Calculated properties

We ran harmonic transition-state theory on rev-vdW-DF2 on the reaction Ru(chd)(CO)3* → Ru(chd)(CO)2* + CO* on Ru(0001) precovered with 1.3 chd per nm² (1.59 nm² cell, chd: 1,3-cyclohexadiene) (remark: this method missed its lab check on clean surfaces' barriers; the search may have missed a lower arrangement of the layer; may be too fast, as any rise to the separated fragments isn't counted) and found that its log10 of the forward rate coefficient in s⁻¹ at 200 °C is 10.0, its log10 of the forward rate coefficient in s⁻¹ at 300 °C is 10.7, its log10 of the forward rate coefficient in s⁻¹ at 400 °C is 11.2 and its log10 of the reactive sticking coefficient at 300 °C, neglecting site blocking by the layer is 0.0.
When the reaction Ir(CH2CHCH2)3* → Ir(CH2CHCH2)2(CH2CHCH)* + H* on Ir(211) is calculated with harmonic transition-state theory on RPBE//rev-vdW-DF2, the log10 of the forward rate coefficient in s⁻¹ at 200 °C is 12.4, the log10 of the forward rate coefficient in s⁻¹ at 300 °C is 12.5, the log10 of the forward rate coefficient in s⁻¹ at 400 °C is 12.7, the log10 k<sub>b</sub> (s⁻¹ per site, unit coverages) at 300 °C is 5.9 and the log10 of the fraction of gas-phase collisions with the surface that lead to reaction at 300 °C is 0.0.
When breakdown of CCHCHCHCHC already adsorbed on molybdenum (110) into CHCHCHC* and CHC* is calculated with harmonic transition-state theory on rev-vdW-DF2 (remark: this method missed its lab check on barriers), the log10 of the forward rate coefficient in s⁻¹ at 200 °C is 8.2, the log10 of the forward rate coefficient in s⁻¹ at 300 °C is 9.1, the log10 of the forward rate coefficient in s⁻¹ at 400 °C is 9.7 and the log10 k<sub>b</sub> (s⁻¹ per site, unit coverages) at 300 °C is 0.4.
When the reaction Al(CH3)F2* → AlF2* + CH3* on Al-terminated Al3Ti(110) is calculated with harmonic transition-state theory on r2SCAN+rVV10//rev-vdW-DF2 (remark: the same calculation in rev-vdW-DF2 missed its lab check on barriers), the log10 of the forward rate coefficient in s⁻¹ at 200 °C is 6.6, the log10 of the forward rate coefficient in s⁻¹ at 300 °C is 7.8, the log10 of the forward rate coefficient in s⁻¹ at 400 °C is 8.5, the log10 k<sub>b</sub> (s⁻¹ per site, unit coverages) at 300 °C is 12.9 and the log10 of the fraction of gas-phase collisions with the surface that lead to reaction at 300 °C is 0.0.
When decomposition of adsorbed CNC(CH2)NC to adsorbed CH2CNC and adsorbed CN on the Rh(111) surface is calculated with harmonic transition-state theory on rev-vdW-DF2 (remark: this method missed its lab check on barriers), the log10 of the forward rate coefficient in s⁻¹ at 200 °C is -0.1, the log10 of the forward rate coefficient in s⁻¹ at 300 °C is 2.1, the log10 of the forward rate coefficient in s⁻¹ at 400 °C is 3.7 and the log10 k<sub>b</sub> (s⁻¹ per site, unit coverages) at 300 °C is 6.1.
When the reaction Mo(Cp)* → Mo(cyclo[CCHCHCHCH])* + H* on Si-terminated hexagonal MoSi2(10-11) is calculated with harmonic transition-state theory on RPBE//rev-vdW-DF2, the log10 of the forward rate coefficient in s⁻¹ at 200 °C is -5.3, the log10 of the forward rate coefficient in s⁻¹ at 300 °C is -2.3, the log10 of the forward rate coefficient in s⁻¹ at 400 °C is -0.1 and the log10 k<sub>b</sub> (s⁻¹ per site, unit coverages) at 300 °C is -0.6.
When the elementary step *AlH(N(CH<sub>3</sub>)<sub>3</sub>) → *Al(N(CH<sub>3</sub>)<sub>3</sub>) + *H on the Al/Sc termination of Al<sub>3</sub>Sc(111) is calculated with harmonic transition-state theory on rev-vdW-DF2 (remark: this method missed its lab check on barriers), the log10 of the forward rate coefficient in s⁻¹ at 200 °C is 10.3, the log10 of the forward rate coefficient in s⁻¹ at 300 °C is 10.8, the log10 of the forward rate coefficient in s⁻¹ at 400 °C is 11.2 and the log10 k<sub>b</sub> (s⁻¹ per site, unit coverages) at 300 °C is 8.2.
We ran harmonic transition-state theory on RPBE//rev-vdW-DF2 on SiF<sub>2</sub>N(CH<sub>3</sub>)<sub>2</sub>* → N(CH<sub>3</sub>)<sub>2</sub>* + SiF<sub>2</sub>* on the Si-terminated C49-TiSi<sub>2</sub>(021) surface (a < c < b) and found that its log10 of the forward rate coefficient in s⁻¹ at 200 °C is 9.8, its log10 of the forward rate coefficient in s⁻¹ at 300 °C is 10.5, its log10 of the forward rate coefficient in s⁻¹ at 400 °C is 11.1 and its log10 k<sub>b</sub> (s⁻¹ per site, unit coverages) at 300 °C is 7.5.
We ran harmonic transition-state theory on r2SCAN+rVV10//rev-vdW-DF2 on the reaction Al(CH3)(Cp)* → Al(CH3)* + (Cp)* on Al-terminated γ-TiAl(110) (remark: the same calculation in rev-vdW-DF2 missed its lab check on barriers; the slab's lower magnetic state isn't used) and found that its log10 of the forward rate coefficient in s⁻¹ at 200 °C is 9.1, its log10 of the forward rate coefficient in s⁻¹ at 300 °C is 9.8, its log10 of the forward rate coefficient in s⁻¹ at 400 °C is 10.3 and its log10 k<sub>b</sub> (s⁻¹ per site, unit coverages) at 300 °C is 6.9.
We ran harmonic transition-state theory on optB88-vdW//rev-vdW-DF2 on the reaction Mo((CH3)3CNH)N* → Mo((CH3)3CN)N* + H* on Mo/N-terminated β-Mo2N(001) (remark: the same calculation in rev-vdW-DF2 missed its lab check on barriers) and found that its log10 of the forward rate coefficient in s⁻¹ at 200 °C is 3.2, its log10 of the forward rate coefficient in s⁻¹ at 300 °C is 5.0 and its log10 of the forward rate coefficient in s⁻¹ at 400 °C is 6.2.